Computed values

A neutral iron vacancy defect (VFe) in FeIr₆Pt intermetallic (space group P4/mmm, No. 123) (32-atom cell, μ_i = μ_i(pure element)) was studied in SevenNet-0 (machine-learned potential), where its formation energy equals 1.33 eV.

Within AM05, the (110) face of Ti₄TaRu₅ intermetallic (space group P4/mmm, No. 123) (film thickness 4.3 Å) is found to have a work function of 4.01 eV.

A neutral sulfur vacancy defect (VS) (site 3 of 5) in ordered Hf₀.₄Zr₀.₂Ti₀.₄S₂ (space group P3̄m1, No. 164) (45-atom supercell) was studied in rVV10 (remark: doubtful), where its calculated widest gap near the Fermi level equals 0.235 eV.

Within HISS, the (11-20) surface of BaThSb2 (space group R-3m) (9.2 Å film) is found to have an ionization energy of 3.99 eV.

Within PET-MAD-S 1.6 (machine-learned potential), Al6P5Sb (space group P3m1) is found to have an elastic constant C44 of 37.86 GPa, a Poisson's ratio (Hill average) of 0.264 and a Vickers hardness (empirical estimate) of 6.231 GPa.

A (100)-oriented slab of SrCuZnGe₂ (strontium copper zinc germanide) (thickness ≈ 9 Å, indices referred to the ordered cell, Cd substituted for the outermost Zn) was studied in PBEsol, where its work function equals 3.86 eV.

Sc₄Rh₂CoPd intermetallic (space group R3̄m, No. 166) was studied in PET-OMat-S (machine-learned potential), where its lowest optical phonon at the zone centre (negative if imaginary) equals 100.8 cm⁻¹.

A silicon dopant on an aluminum site (SiAl) in Ti₂AlN (titanium aluminum nitride) (space group P6₃/mmc, No. 194) (1 out of 8) was studied in PBEsol, where its substitution energy equals -0.32 eV.